Simulation summary

| compound | space group | system | theory | remark | result |
|---|---|---|---|---|---|
| the reaction Rh(acac)(CO)2* → Rh(CO)2* + acac* on Rh(100) | - | acac: acetylacetonate | optB88-vdW//rev-vdW-DF2 | this method puts whole depositions too far uphill | reaction energy for separately adsorbed reactants and products 0.14 eV |
| gas-phase ion-pair formation e⁻ + AsMe2(OSiMe3) → AsMe(OSiMe3)⁺ + CH3⁻ + e⁻ | - | - | PBE0-D3(BJ)//ωB97X-D3(BJ) | not checked against measurements | thermochemical threshold at 0 K 9.85 eV |
| the aqueous cleavage of the Si-O bond of Si(NH2)3-OSiH3 (a cluster model of silicon oxynitride) by OH⁻ with N(CH3)4⁺ | - | 3 further explicit waters, etchant at 1 mol/L, its parts already together, associative path | ωB97M-V/C-PCM//B3LYP-D4 | this method missed its lab check | Gibbs free energy of the reactant complex relative to the separated reactants at 25 °C 33.4 kJ/mol; ΔG at 25 °C from the separated reactants to the first transition state (Si–O bond formation with hydrogen transfer) 58.0 kJ/mol; free energy ΔG of the reaction intermediate referenced to infinitely separated reactants (adduct, 25 °C) 14.9 kJ/mol; G<sub>rel</sub>(TS2) at 25 °C (Si–O bond rupture, isolated reactants = 0) 39.0 kJ/mol; product-complex free energy at 25 °C, referenced to the free reactants -8.4 kJ/mol |
| Ru(Me-amd)2(CO)2 adsorbed on Ru(10-15) precovered with 10.6 B per nm² | - | 1.69 nm² cell, Me-amd: N,N'-dimethylacetamidinate | rev-vdW-DF2 | this method missed its lab check on clean surfaces; the surface itself rearranges; a bond is so stretched that an adsorbate may be little more than its pieces; an adsorbed state may be short-lived; the search may have missed a lower arrangement of the layer; the clean surface was searched harder than the layer; it binds differently on the clean surface | change in adsorbate binding energy from the clean surface (positive = weakened, negative = strengthened) 2.30 eV |
| gas-phase reaction between CrO<sub>2</sub>Cl<sub>2</sub> and SiCl<sub>2</sub> yielding the insertion product CrO<sub>2</sub>(SiCl<sub>3</sub>)Cl | - | - | ωB97X-D3(BJ) | a species has a lower, rearranged form | q(Cr) (Hirshfeld, product) 0.58 e; q(Si) (Hirshfeld, product) 0.26 e |
| bare amorphous Al2O3 | - | surface Al atom (bonded to 4 O, and to O of the adsorbate; 1.1 Å below the adsorbate-free surface's top heavy atom) beside intact adsorbed acetic acid, coverage 0.90 per nm² | r2SCAN ΔSCF on r2SCAN+rVV10 geometries | one small patch, and a learned potential made the glass; at best metastable, as a reacted form is lower | Al 2p3/2 BE shift from the substrate signal 0.38 eV; initial-state Al 2p3/2 chemical shift referenced to the substrate signal 0.24 eV; final-state component of the Al 2p3/2 CLS (referenced to the substrate line) 0.14 eV |
| silanol-terminated SiO<sub>2</sub> (α-cristobalite, (101) face) with 4.9 single ≡Si–OH sites per nm² | - | C atom (in a molecule with no bond to the surface; bonded to 2 H and 2 C; one of 2 alike) of intact adsorbed (1,3-cyclohexadiene)(methylcyclopentadienyl)iridium, adsorption density 0.61 nm⁻² | r2SCAN on r2SCAN+rVV10 geometries | - | ground-state Bader charge of C 0.06 e; q<sub>Bader</sub>(C) with the core hole (hole charge included) -1.07 e; increase in the adsorbate's Bader electron population with the core hole (an overestimate of the charge transfer) 0.05; spread of initial-state C 1s binding-energy shifts over like sites (maximum minus minimum) 0.10 eV |
| beta-Si<sub>3</sub>N<sub>4</sub> | - | vanadium on the silicon site, defect charge +1, concentration 1e20 cm⁻³, carrier-phonon scattering not included | HSE06 (partly with r2SCAN force constants) + T-matrix and Boltzmann transport | the same calculation in r2SCAN missed its lab check on dopants that give free carriers; the defect's scattering is probably a little low; this method makes the pure crystal's conductivity far too high | mean defect-induced phonon scattering rate at 2 THz 0.40 ns⁻¹; mean defect-induced phonon scattering rate at 3 THz 4.3 ns⁻¹; mean defect-induced phonon scattering rate at 4 THz 9.0 ns⁻¹; mean defect-induced phonon scattering rate at 6 THz 80 ns⁻¹; mean defect-induced phonon scattering rate at 8 THz 87 ns⁻¹; mean defect-induced phonon scattering rate at 12 THz 69 ns⁻¹ |
| Ta<sub>5</sub>N<sub>6</sub> | P6<sub>3</sub>/mcm, No. 193 | niobium interstitial | optB86b-vdW on r2SCAN geometries | not checked against measurements | Nb defect formation energy (reference: elemental bulk Nb) 1.16 eV |
| aqueous-phase Si–F bond scission in Si(OH)<sub>3</sub>-F by water (aided by H<sub>3</sub>PO<sub>4</sub>) | - | 3 additional explicit H₂O, etchant at 1 mol L⁻¹, associative reaction path | ωB97M-V/SMD//B3LYP-D4 | this method missed its lab check | ΔE<sub>el</sub>(separated reactants → product complex) -23.8 kJ/mol |
| AlSb | F-43m, No. 216 | S_Sb substitutional defect at a 30° Shockley partial with Al core, Burgers vector 1/6⟨112⟩, line along ⟨110⟩, glide plane (111), core structure: glide set, with its core atoms paired along the line, one defect per 17.5 Å of line | r2SCAN meta-GGA | - | d<sub>min</sub>(S–X) in bulk, X = any neighboring atom, charge state +1 2.53 Å; q_Löwdin(S), bulk, defect charge +1 -0.25 e |
| amorphous In-Ga-Zn-O (In:Ga:Zn = 4:1:1) | - | In atom (bonded to 6 O; 2.68 Å from the defect) at interstitial H (charge +1; as a hydroxyl; nearest metals In at 2.7 Å, Zn at 2.7 Å, Zn at 2.8 Å, In at 2.8 Å and In at 2.9 Å) | r2SCAN meta-GGA | such values missed their lab check, which had only other elements; a learned potential made the glass | ¹¹⁵In C_Q -160 MHz; η<sub>Q</sub> 0.73 |
| monoclinic HfO<sub>2</sub> | - | calcium on the hafnium site next to niobium on the hafnium site, charge 0, spin 1/2, about C1 symmetry, nucleus: O with 3 Hf at 2.04 to 2.19 Å, 2.79 Å from the atom with the most spin | HSE06 hybrid DFT | this charge is never the stable one; the sign means little, as η is near 1 | quadrupolar coupling constant χ of oxygen-17 1.38 MHz; quadrupolar asymmetry parameter η<sub>Q</sub> 0.98 |
| amorphous In-Ga-Zn-O (In:Ga:Zn = 1:2:1) | - | Ga atom (neighbours O at 1.84, 1.85 and 1.91 Å; H at 1.64 Å; nearest metal Zn at 2.71 Å; 1.64 Å from the defect) at an O vacancy holding one H (charge +1; as H on metal; the missing O was bonded to 2 In and 1 Ga; nearest metals Ga at 1.9 Å, In at 2.3 Å, In at 2.3 Å, Zn at 3.0 Å and In at 3.7 Å) | LAK ΔSCF on r2SCAN geometries | not checked against measurements; a learned potential made the glass; without the cell's charged background, about 0.2 eV higher per unit of positive charge | ΔE<sub>B</sub>(Ga 2p) with respect to the pristine-film Ga average 0.18 eV |
| bare (111)-oriented nickel surface | - | Cl atom (in ClMoO2; bonded to Mo) of the adsorbed product of the step MoO2Cl2 → MoO2Cl* + Cl*, adsorption density 1.20 nm⁻² | r2SCAN ΔSCF on r2SCAN+rVV10 geometries | not checked against measurements; the product may have lower forms | Cl 2p3/2 BE shift (after adding the work function of the surface without adsorbates, reference: Cl attached to Mo in MoO<sub>2</sub>Cl<sub>2</sub> vapor) -3.14 eV; Cl 2p3/2 BE shift, initial-state part (adsorbate-free surface WF added, reference: Cl bonded to Mo in gas-phase MoO<sub>2</sub>Cl<sub>2</sub>) -0.80 eV; Cl 2p3/2 BE shift due to final-state effects, referenced to Cl bound to Mo in MoO<sub>2</sub>Cl<sub>2</sub> vapor (WF of the adsorbate-free surface added to the BE) -2.34 eV |
| Si(110) surface with all other sites capped by H | - | band of the Si-H stretch of SiH bonded to Ge and two Si (one mode per cell) at the reacting site after the step B2H6(g) → BH3* + BH3(g) (at two bonded surface atoms (bare Ge and bare Ge)), cell area 1.3 nm² | rev-vdW-DF2 | not checked against measurements; the product may have lower forms | per-cell infrared absorption intensity for light polarized normal to the surface 7.0 km/mol |
| aqueous conversion of [MoO2(C3H2O4)(C3H3O4)(OH)]²⁻ (distorted octahedral, singlet, ligand bound by 3 carboxyl O, protonated at carboxyl O) to [MoO2(C3H2O4)2]²⁻ (octahedral, singlet, ligand bound by 4 carboxyl O) | - | balanced by liquid water; ligand, in any protonation state: malonate | LC-ωPBE-D3(BJ)/SMD//B3LYP-D4 with no outer waters | not checked against measurements | Gibbs energy change under standard-state conditions at 25 °C -10.0 kJ/mol |
| surface reaction AlI<sub>3</sub>(ads) → AlI<sub>2</sub>(ads) + I(ads) on Al/Co-terminated CoAl(110) initially covered with PF<sub>3</sub> at 3.3 per nm² | - | surface cell area 0.91 nm² | harmonic transition-state theory on optB88-vdW//rev-vdW-DF2 | the same calculation in rev-vdW-DF2 missed its lab check on clean surfaces' barriers; the layer rearranges into a higher form than its reference, and a lower one may exist; may be too fast, as any rise to the separated fragments isn't counted | log10 of the probability of reaction per impinging gas molecule at 300 °C, provided the layer does not block it 0.0 |
| the aqueous cleavage of the In-O bond of In(OH)2(H2O)-OIn(OH)2(H2O) (a cluster model of In2O3) by H2PO4⁻ | - | 3 further explicit waters, etchant at 1 mol/L, a path on which the metal first binds the new group | ωB97M-V/SMD//B3LYP-D4 | this method missed its lab check; includes the metal's uptake of water; the metal may hold too few waters; forms with a further bridge, which can be much lower, were left out | Gibbs free energy of the reactant complex relative to the separated reactants at 25 °C -68.4 kJ/mol; ΔG at 25 °C from the separated reactants to the first transition state (In–O bond formation with hydrogen transfer) -56.4 kJ/mol; ΔG(separated reactants → intermediate) at 25 °C, with the bond still intact and a new ligand other than water on the metal -99.9 kJ/mol; G<sub>rel</sub>(TS2) at 25 °C (In–O bond rupture, isolated reactants = 0) -56.3 kJ/mol; product-complex free energy at 25 °C, referenced to the free reactants -65.2 kJ/mol |
| ordered Hf<sub>0.5</sub>Zr<sub>0.5</sub>O<sub>2</sub> | Pc, No. 7 | silicon on the hafnium site, spin magnetic moments of 1 and 0 μB in charge states +1 and 0, respectively | r2SCAN meta-GGA | it has rearranged away from the named sites; the host also self-traps holes; such energies were too low in their lab check | optical ionization energy (vertical) for hole detrapping from charge +1 1.77 eV |
| [Pt(NO<sub>3</sub>)(H<sub>2</sub>O)<sub>3</sub>]⁺(aq) + NO<sub>3</sub>⁻(aq) ⇌ [Pt(NO<sub>3</sub>)<sub>2</sub>(H<sub>2</sub>O)<sub>2</sub>](aq) + H<sub>2</sub>O | - | ligand, in any protonation state: nitrate | LC-ωPBE-D3(BJ)/SMD//B3LYP-D4 with no outer waters | the same calculation in ωB97M-V/SMD missed its lab check; the method's mean absolute error on like measurements is 10.4 log units | log K for binding at 25 °C 2.3 |
| monoclinic ZrO<sub>2</sub> | - | carbon on the oxygen site next to tantalum on the zirconium site, charge 0, spin 1/2, on the O site with 4 Zr at a mean 2.21 Å, about C1 symmetry, nucleus: Zr with 6 O at 2.04 to 2.29 Å and 1 C at 2.35 Å, 2.35 Å from the atom with the most spin | PBEsol on HSE06 geometries | hardly checked against measurements for such a metal; this charge is never the stable one; the isotropic part lacks core polarization | b(⁹¹Zr) (axial hf coupling, A∥ = a + 2b) -13.8 MHz |
| Mo at the Cu(111)/3C-SiC(111) coincidence interface with Si-terminated SiC | - | solute occupying an Cu site 1.0 Å from the interface plane, one per 0.72 nm², surface cells matched 13:9, rotated by 13.9°, SiC strained -1.4% and -1.4% | r2SCAN meta-GGA | not checked against measurements; an idealized interface, with no sites tried inside the SiC | E<sub>seg</sub> vs. substitutional solute in bulk Cu (E<sub>seg</sub> < 0: segregation favored) -1.28 eV |
| gallium zinc oxide (amorphous, 1 Ga per 1 Zn) | - | O atom (bonded to 3 Ga; 2.96 Å from the defect) at an O vacancy (charge 0; the missing O was bonded to 1 Ga and 2 Zn; nearest metals Ga at 1.5 Å, Zn at 1.6 Å, Zn at 1.7 Å, Zn at 3.5 Å and Zn at 3.6 Å) | LAK on r2SCAN geometries | such values missed their lab check; a learned potential made the glass | ¹⁷O quadrupolar coupling constant C_Q 5.30 MHz |
| gaseous BCl3(OH2) | - | name: aquatrichloroboron | binary-encounter-Bethe (BEB) theory on Hartree-Fock orbitals with an ωB97M-V threshold | this method missed its lab check | peak total electron-impact ionisation cross-section 13.2 Å² |
| InAs (F-43m) with Sb on 1.56% of the As sites (2.8×10²⁰ cm⁻³) | - | periodic array of neutral dopants, at the undoped r2SCAN+rVV10 lattice, no spin-orbit coupling | TASK on r2SCAN geometries | not checked against measurements | number of free carriers each dopant contributes to the host bands 0.00 |
| substitutional F on the O site in amorphous In-Zn-O (In:Zn = 1:3) | - | - | r2SCAN meta-GGA | a learned potential made the glass; not checked against measurements; a lower hop is often missed; one hop doesn't show how mobile it is | spread (standard deviation) across sites of the lowest one-hop diffusion barrier of F, charge +1 0.47 eV |
| gallium zinc oxide (amorphous, 1 Ga per 2 Zn) | - | 24 Ga atoms, undefected host, quenched structure no. 4 | r2SCAN meta-GGA | not checked against measurements; a learned potential made the glass | Ga 1s XPS binding energy shift from the all-Ga average (initial-state approximation, mean of the 19 sites coordinated to 4 O) 0.01 eV; Ga 1s XPS binding energy shift from the all-Ga average (initial-state approximation, mean of the 5 sites coordinated to 5 O) -0.05 eV |
| cation–anion codoped Pca2₁ ZrO<sub>2</sub> (Sc on 6.25% of cation sites, Cl on 3.12% of anion sites) | - | zero stress, one Zr<sub>30</sub>Sc<sub>2</sub>O<sub>62</sub>Cl<sub>2</sub> SQS supercell, coherent switching, oxygen moving across the cation planes, Pbcm pathway | r2SCAN meta-GGA | not checked against measurements | polarization switching barrier 118.0 meV per formula unit; energy of the polarization-reversed state with respect to the starting state, for a fixed dopant arrangement 2.0 meV per formula unit; spontaneous polarization P<sub>s</sub> (half the switched charge along c) 64.0 μC/cm2 |
| indium zinc oxide (amorphous, 2 In per 1 Zn) | - | 13 O atoms (those within 4 Å of the defect) at interstitial H (charge -1; as H on metal; nearest metals In at 1.8 Å, Zn at 2.2 Å, Zn at 2.5 Å, In at 2.7 Å and In at 3.0 Å) | r2SCAN meta-GGA | not checked against measurements; a learned potential made the glass; usually not the lowest form at this charge; includes a lasting rearrangement of the glass; without the cell's charged background, about 0.2 eV higher per unit of positive charge | average O 1s XPS binding-energy shift (initial-state approximation, referenced to the same atoms without the defect) 0.01 eV |
| bixbyite In<sub>2</sub>O<sub>3</sub> | Ia-3, No. 206 | silicon on the indium site next to titanium on the indium site, charge +2, on the In site with 6 O at 2.13 to 2.23 Å, atom: Si with 4 O at 1.68 to 1.69 Å, part of the defect | PBEsol ΔSCF on r2SCAN geometries | such values missed their lab check; the frozen core may make Si's shifts 10 to 20% too large | Si 2p core-level binding energy shift relative to substitutional Si on the In site in charge state +1 -0.19 eV |
| Si at the Σ9 (114)[1-10] symmetric tilt grain boundary in fcc Ir | - | taking the place of iridium atoms, 0.8 solute atoms per square nanometre | PBEsol + Landauer transport | the same calculation in r2SCAN missed its lab check on pure metals' clean boundaries; a lower structure may exist; may not be converged | RA_doped − RA_clean 0.022 fΩ m²; RA 0.565 fΩ m²; 1 − T̄ (T̄ = mean electron transmission probability) 53.8 %; area-normalised Landauer conductance, G/A 0.9519 ×10¹⁵ S/m² |